Simulation summary

PBE+D3 gives a neutral Se vacancy in chalcopyrite CuInSe2 [I-42d] (32-atom cell) a calculated energy gap between occupied and unoccupied states of 0.092 eV.
r²SCAN gives a Sn-for-Sb substitution (Sn(Sb)) in ullmannite-type PdSbS (1 in 8) a substitution energy of -0.19 eV.